Calculated properties

Compound; Symmetry; Method; Result
tetragonal W5VTa4; P4/mmm; r2SCAN; "tantalum 5d density of states at the Fermi energy per eV per tantalum atom 0.49; vanadium 3d density of states at the Fermi energy per eV per vanadium atom 0.94; tungsten 5d density of states at the Fermi energy per eV per tungsten atom 0.75"
SrNi; Cmcm; r2SCAN; "strontium 4d density of states at the Fermi energy per eV per strontium atom 0.30; nickel 3d density of states at the Fermi energy per eV per nickel atom 0.56"
monoclinic In3Bi2O8; C2/m; r2SCAN; "bismuth 6s density of states at the Fermi energy per eV per bismuth atom 0.41; bismuth 6p density of states at the Fermi energy per eV per bismuth atom 0.036; indium 5s density of states at the Fermi energy per eV per indium atom 0.006; indium 5p density of states at the Fermi energy per eV per indium atom 0.017; oxygen 2p density of states at the Fermi energy per eV per oxygen atom 0.39"
tetragonal Rh6WV; P4/mmm; r2SCAN; "vanadium 3d density of states at the Fermi energy per eV per vanadium atom 0.77; tungsten 5d density of states at the Fermi energy per eV per tungsten atom 0.37; rhodium 4d density of states at the Fermi energy per eV per rhodium atom 0.54"
Sr4MgNb3O12; Im-3m; r2SCAN; "strontium 4d density of states at the Fermi energy per eV per strontium atom 0.053; niobium 4d density of states at the Fermi energy per eV per niobium atom 1.39; oxygen 2p density of states at the Fermi energy per eV per oxygen atom 0.081"
hexagonal YNiO3 (yttrium nickelate); P6_3cm; r²SCAN+U; "yttrium 4d density of states at the Fermi energy per eV per yttrium atom 0.002; nickel 3d density of states at the Fermi energy per eV per nickel atom 0.052; oxygen 2p density of states at the Fermi energy per eV per oxygen atom 0.050"
monoclinic Fe2Yb2LiN3; C2/c; r2SCAN; "ytterbium 5d density of states at the Fermi energy per eV per ytterbium atom 0.046; ytterbium 4f density of states at the Fermi energy per eV per ytterbium atom 0.62; iron 3d density of states at the Fermi energy per eV per iron atom 0.059; nitrogen 2p density of states at the Fermi energy per eV per nitrogen atom 0.033"
monoclinic Au2Ag5Pd5; C2/m; r2SCAN; "palladium 4d density of states at the Fermi energy per eV per palladium atom 0.37; silver 4d density of states at the Fermi energy per eV per silver atom 0.046; gold 5d density of states at the Fermi energy per eV per gold atom 0.077"
trigonal Al4ZrC4; P-3m1; r2SCAN; "zirconium 4d density of states at the Fermi energy per eV per zirconium atom 0.17; aluminum 3p density of states at the Fermi energy per eV per aluminum atom 0.011; carbon 2p density of states at the Fermi energy per eV per carbon atom 0.24"
tetragonal NiMnYC2; I-4m2; r2SCAN; "yttrium 4d density of states at the Fermi energy per eV per yttrium atom 0.58; manganese 3d density of states at the Fermi energy per eV per manganese atom 0.87; nickel 3d density of states at the Fermi energy per eV per nickel atom 0.24; carbon 2p density of states at the Fermi energy per eV per carbon atom 0.15"
PtInGe; R-3m; r2SCAN; "platinum 5d density of states at the Fermi energy per eV per platinum atom 0.16; indium 5s density of states at the Fermi energy per eV per indium atom 0.065; indium 5p density of states at the Fermi energy per eV per indium atom 0.27; germanium 4s density of states at the Fermi energy per eV per germanium atom 0.047; germanium 4p density of states at the Fermi energy per eV per germanium atom 0.37"
monoclinic RuNb4; C2/m; r2SCAN; "niobium 4d density of states at the Fermi energy per eV per niobium atom 0.62; ruthenium 4d density of states at the Fermi energy per eV per ruthenium atom 0.57"
Ni6In2C; P4/mmm; r2SCAN; "nickel 3d density of states at the Fermi energy per eV per nickel atom 0.78; indium 5s density of states at the Fermi energy per eV per indium atom 0.047; indium 5p density of states at the Fermi energy per eV per indium atom 0.26; carbon 2p density of states at the Fermi energy per eV per carbon atom 0.43"
tetragonal InTiHf6; P4/mmm; r2SCAN; "hafnium 5d density of states at the Fermi energy per eV per hafnium atom 1.09; titanium 3d density of states at the Fermi energy per eV per titanium atom 1.49; indium 5s density of states at the Fermi energy per eV per indium atom 0.028; indium 5p density of states at the Fermi energy per eV per indium atom 0.43"
orthorhombic Co3Fe; Imma; r2SCAN; "iron 3d density of states at the Fermi energy per eV per iron atom 0.31; cobalt 3d density of states at the Fermi energy per eV per cobalt atom 0.65"
hexagonal Al4Ag6Ba; P-6m2; r2SCAN; "barium 5d density of states at the Fermi energy per eV per barium atom 0.92; silver 4d density of states at the Fermi energy per eV per silver atom 0.075; aluminum 3p density of states at the Fermi energy per eV per aluminum atom 0.57"
orthorhombic RhMn2S4; Imma; r2SCAN; "manganese 3d density of states at the Fermi energy per eV per manganese atom 0.24; rhodium 4d density of states at the Fermi energy per eV per rhodium atom 0.075; sulfur 3p density of states at the Fermi energy per eV per sulfur atom 0.17"
monoclinic AlRu2Y2; C2/c; r2SCAN; "yttrium 4d density of states at the Fermi energy per eV per yttrium atom 0.40; ruthenium 4d density of states at the Fermi energy per eV per ruthenium atom 0.85; aluminum 3p density of states at the Fermi energy per eV per aluminum atom 0.34"
hexagonal Zn6HfSc2; P6/mmm; r2SCAN; "scandium 3d density of states at the Fermi energy per eV per scandium atom 1.09; hafnium 5d density of states at the Fermi energy per eV per hafnium atom 1.27; zinc 3d density of states at the Fermi energy per eV per zinc atom 0.017"
Sr2MnAlTe5; Cmc21; r²SCAN+rVV10; "strontium 4d density of states at the Fermi energy per eV per strontium atom 0.043; manganese 3d density of states at the Fermi energy per eV per manganese atom 0.20; aluminum 3p density of states at the Fermi energy per eV per aluminum atom 0.018; tellurium 5s density of states at the Fermi energy per eV per tellurium atom 0.005; tellurium 5p density of states at the Fermi energy per eV per tellurium atom 0.30"
orthorhombic Zn2Au; Cmcm; r2SCAN; "gold 5d density of states at the Fermi energy per eV per gold atom 0.051; zinc 3d density of states at the Fermi energy per eV per zinc atom 0.005"
YRhSn; Pnma; r2SCAN; "yttrium 4d density of states at the Fermi energy per eV per yttrium atom 0.54; rhodium 4d density of states at the Fermi energy per eV per rhodium atom 0.50; tin 5s density of states at the Fermi energy per eV per tin atom 0.026; tin 5p density of states at the Fermi energy per eV per tin atom 0.40"
orthorhombic ReY3B7; Cmcm; r2SCAN; "yttrium 4d density of states at the Fermi energy per eV per yttrium atom 0.37; rhenium 5d density of states at the Fermi energy per eV per rhenium atom 1.10; boron 2p density of states at the Fermi energy per eV per boron atom 0.13"
Ho3CrB7; Cmcm; r2SCAN; "holmium 5d density of states at the Fermi energy per eV per holmium atom 0.31; chromium 3d density of states at the Fermi energy per eV per chromium atom 0.40; boron 2p density of states at the Fermi energy per eV per boron atom 0.080"
Sc2Pd5Au; Pbam; r2SCAN; "scandium 3d density of states at the Fermi energy per eV per scandium atom 0.31; palladium 4d density of states at the Fermi energy per eV per palladium atom 0.050; gold 5d density of states at the Fermi energy per eV per gold atom 0.017"
hexagonal Ni13Nd3B2; P6/mmm; r2SCAN; "neodymium 5d density of states at the Fermi energy per eV per neodymium atom 0.29; nickel 3d density of states at the Fermi energy per eV per nickel atom 0.51; boron 2p density of states at the Fermi energy per eV per boron atom 0.18"
orthorhombic CuSr2GeSi2; Fmmm; r2SCAN; "strontium 4d density of states at the Fermi energy per eV per strontium atom 0.14; copper 3d density of states at the Fermi energy per eV per copper atom 0.031; germanium 4s density of states at the Fermi energy per eV per germanium atom 0.002; germanium 4p density of states at the Fermi energy per eV per germanium atom 0.098; silicon 3p density of states at the Fermi energy per eV per silicon atom 0.13"
monoclinic ZnAg3Sr3; C2/m; r2SCAN; "strontium 4d density of states at the Fermi energy per eV per strontium atom 0.58; silver 4d density of states at the Fermi energy per eV per silver atom 0.024; zinc 3d density of states at the Fermi energy per eV per zinc atom 0.004"
orthorhombic CaBaGe3; Cmcm; r2SCAN; "barium 5d density of states at the Fermi energy per eV per barium atom 0.31; calcium 3d density of states at the Fermi energy per eV per calcium atom 0.30; germanium 4s density of states at the Fermi energy per eV per germanium atom 0.042; germanium 4p density of states at the Fermi energy per eV per germanium atom 0.35"
Pd12Pt5Ag; C2/m; r2SCAN; "palladium 4d density of states at the Fermi energy per eV per palladium atom 1.17; platinum 5d density of states at the Fermi energy per eV per platinum atom 1.45; silver 4d density of states at the Fermi energy per eV per silver atom 0.16"
orthorhombic Co5TaTi6; Immm; r2SCAN; "titanium 3d density of states at the Fermi energy per eV per titanium atom 0.55; tantalum 5d density of states at the Fermi energy per eV per tantalum atom 0.91; cobalt 3d density of states at the Fermi energy per eV per cobalt atom 0.26"
Ni21Al2B6; Fm-3m; r2SCAN; "nickel 3d density of states at the Fermi energy per eV per nickel atom 0.62; aluminum 3p density of states at the Fermi energy per eV per aluminum atom 0.17; boron 2p density of states at the Fermi energy per eV per boron atom 0.13"